Calculations on P42/nmc tetragonal HfO$_{2}$ containing 12.5% tin on the metal sites (unstressed, disorder represented by a single Hf$_{28}$Sn$_{4}$O$_{64}$ quasirandom cell) with HSE06 (remark: not checked against measurements; the tetragonal cell is distorted, and is tetragonal only on average) yield a calculated energy gap (counting any defect levels) of 5.60 eV.
With HSE06 on r²SCAN+rVV10 geometries, we obtain for zinc blende Al$_{0.75}$Sc$_{0.25}$N in which O replaces 12.5% of the anions and 4.17% of the cation sites are vacant for charge compensation (unstressed, disorder represented by a single Al$_{34}$Sc$_{12}$N$_{42}$O$_{6}$ quasirandom cell) (remark: this method missed its lab check) a calculated energy gap (counting any defect levels) of 3.04 eV.
With rev-vdW-DF2, we obtain for a 5-layer stack of WSe2 in AbA CaC BcB CbC BaB stacking (stacking order: bottom → top, anions: uppercase) (remark: not checked against measurements) a calculated energy gap of 1.04 eV.
Calculations on layered hexagonal (held flat) GaN with B on 8.33% of the cation sites (clamped to the wurtzite phase's (0001) plane at +2% biaxial strain, one quasi-random Ga44B4N48 cell) with PBEsol (remark: the same calculation in HSE06 missed its lab check) yield a calculated energy gap (counting any defect levels) of 1.96 eV.
Calculations on tetragonal (P42/nmc) HfO2 with Mn on 6.25% of the cation sites and compensating vacancies on 3.12% of the O sites (stress-free, one quasi-random Hf30Mn2O62 cell) with HSE06 on r²SCAN+rVV10 geometries (remark: not checked against measurements; the tetragonal cell is distorted, and is tetragonal only on average) yield a calculated energy gap (counting any defect levels) of 4.65 eV.
With r2SCAN, we obtain for the antipolar Pbca polymorph of HfO$_{2}$ containing 3.12% tantalum in its cation sublattice and 1.56% nitrogen in its anion sublattice (unstressed, disorder represented by a single Hf$_{31}$TaO$_{63}$N quasirandom cell) (remark: not checked against measurements) a calculated energy gap (counting any defect levels) of 4.22 eV.
With HSE06 on r²SCAN+rVV10 geometries, we obtain for perovskite SrTiO3 with 1 Hf for Ti in 8 formula units (stress-free, space group R3) (remark: not checked against measurements) a calculated energy gap of 3.74 eV.
With HSE06 on r²SCAN+rVV10 geometries, we obtain for polar Pca2₁ Hf$_{0.5}$Zr$_{0.5}$O$_{2}$ containing In on 18.8% of cation sites together with compensating O-site vacancies on 4.69% of O sites (no applied stress, Hf$_{13}$Zr$_{13}$In$_{6}$O$_{61}$ quasirandom supercell (one configuration), homogeneous reversal via polar-spacer layer interchange) (remark: the polar phase is strongly distorted; a more distorted form of the stress-free polar phase is lower) a calculated energy gap (at the transition state) of 4.63 eV.
With HSE06 on r²SCAN+rVV10 geometries, we obtain for Hf$_{0.5}$Zr$_{0.5}$O$_{2}$, polar orthorhombic phase (Pca21) ((111) film, biaxial strain ε = -3%, one quasi-random cation arrangement in a Hf$_{16}$Zr$_{16}$O$_{64}$ cell) (remark: not checked against measurements) a calculated energy gap of 5.72 eV.
Calculations on wurtzite-type Al$_{0.67}$Sc$_{0.33}$N with lanthanum substituted on 8.33% of the cation sites ((0001) film, -3% biaxial strain, one Al$_{28}$Sc$_{16}$La$_{4}$N$_{48}$ SQS, lowest-barrier unconstrained switching path found, 48 f.u.) with HSE06 on r²SCAN+rVV10 geometries yield a calculated energy gap (at the transition state) of 3.59 eV.
Calculations on tetragonal (P42/nmc) ZrO2 with Pb on 6.25% of the cation sites and compensating vacancies on 3.12% of the O sites (stress-free, one quasi-random Zr30Pb2O62 cell) with HSE06 (remark: not checked against measurements; the tetragonal cell is distorted, and is tetragonal only on average) yield a calculated energy gap (counting any defect levels) of 4.79 eV.
Calculations on sodium- and aluminum-codoped wurtzite ZnO, with 16.7% and 16.7% of cation sites occupied, respectively (zero pressure, single Zn$_{32}$Na$_{8}$Al$_{8}$O$_{48}$ SQS realization, uniform (no nucleation or domain walls) switching through the layered hexagonal structure) with HSE06 on r²SCAN+rVV10 geometries yield a calculated energy gap (at the transition state) of 2.65 eV.